Crystal & Symmetry & Case & Theory & Result & experimental value \\
\hline
cubic Co3Sn2Zr2 & Pn-3m & - & r2SCAN & D_calc 8.28 g/cm³; energy above the convex hull of competing phases 75 meV atom⁻¹; cohesive energy 4.93 eV atom⁻¹; DOS at E_F 0.45 per eV per atom & - \\
Ti17O32 & I-4m2 & - & r2SCAN & D_calc 3.93 g/cm³; energy above the convex hull of competing phases 24 meV atom⁻¹; cohesive energy 6.75 eV atom⁻¹; DOS at E_F 0.13 per eV per atom & - \\
orthorhombic Ag2GeS4Sr & I222 & - & r2SCAN+rVV10 & D_calc 4.73 g/cm³; cohesive energy 3.97 eV atom⁻¹ & Ag2GeS4Sr (tetragonal, I-42m): density = 4.688 g/cm³ (calculated from X-ray cell) \\
monoclinic As16Ga2In12LiMgMn & C2 & - & r2SCAN+rVV10 & D_calc 5.35 g/cm³; energy above the convex hull of competing phases 47 meV atom⁻¹; cohesive energy 3.22 eV atom⁻¹; DOS at E_F 0.09 per eV per atom & - \\
monoclinic Nb2PdS6 & C2/m & - & r2SCAN+rVV10 & D_calc 4.46 g/cm³; energy above the convex hull of competing phases 11 meV atom⁻¹; cohesive energy 5.01 eV atom⁻¹; DOS at E_F 0.13 per eV per atom & - \\
orthorhombic silver & Cmmm & - & r2SCAN+rVV10 & D_calc 9.79 g/cm³; energy above the convex hull of competing phases 90 meV atom⁻¹; cohesive energy 3.08 eV atom⁻¹; DOS at E_F 0.27 per eV per atom & Ag (Fm-3m): cohesive energy = 2.95 eV per atom (0 K); Ag (phase not stated): density = 10.5 g/cm³ (293 K, cubic) \\
trigonal Lu2N3Y & P-3m1 & - & r2SCAN & D_calc 9.69 g/cm³; energy above the convex hull of competing phases 8 meV atom⁻¹; cohesive energy 6.55 eV atom⁻¹ & - \\
orthorhombic potassium metasilicate & Cmcm & nonmagnetic calculation & r2SCAN & D_calc 2.59 g/cm³; cohesive energy 4.99 eV atom⁻¹ & K2SiO3 (orthorhombic): density = 2.417 g/cm³ \\
tetragonal AgS4Y & P4/nbm & - & rev-vdW-DF2 & D_calc 4.62 g/cm³; energy above the convex hull of competing phases 81 meV atom⁻¹ & - \\
tetragonal CaO3 & P-421m & - & r2SCAN+rVV10 & D_calc 3.46 g/cm³; energy above the convex hull of competing phases 159 meV atom⁻¹; cohesive energy 4.22 eV atom⁻¹ & - \\
triclinic BrHg2I7Mo3 & P-1 & - & r2SCAN+rVV10 & D_calc 6.07 g/cm³; energy above the convex hull of competing phases 9 meV atom⁻¹; cohesive energy 2.82 eV atom⁻¹ & - \\
orthorhombic Rb3SbTe4 & Pnma & - & r2SCAN+rVV10 & D_calc 4.27 g/cm³; cohesive energy 2.72 eV atom⁻¹ & - \\
triclinic Cu15HgLaO64Sr39 & P1 & - & r2SCAN+U & D_calc 5.56 g/cm³; energy above the convex hull of competing phases 50 meV atom⁻¹ & - \\
rhombohedral HgS4Ta2 & R32 & - & r2SCAN+rVV10 & D_calc 7.82 g/cm³; energy above the convex hull of competing phases 21 meV atom⁻¹; cohesive energy 5.27 eV atom⁻¹; DOS at E_F 0.46 per eV per atom & - \\
tetragonal CsGaTe2 & I-42d & - & r2SCAN+rVV10 & D_calc 4.92 g/cm³; energy above the convex hull of competing phases 61 meV atom⁻¹; cohesive energy 3.04 eV atom⁻¹ & - \\
triclinic Be7Cu16Ge7PbSiTe32 & P1 & - & HSEsol & D_calc 6.04 g/cm³; energy above the convex hull of competing phases 21 meV atom⁻¹ & - \\